First-principles data

At the PBEsol level, Ta$_4$TiV$_3$Fe$_4$ (P2/m) shows a density of states within about 0.4 eV of the Fermi energy of 1.143 states/eV per atom, a G$_{Hill}$ of 86.46 GPa, an E$_{Hill}$ of 231.3 GPa, a maximum phonon frequency at Γ (simulation cell) of 405.1 cm^-1, a formation energy referenced to the Imma phases of TaVFe and TaTiFe of 5.827 meV per atom and a ν (Hill average) of 0.337.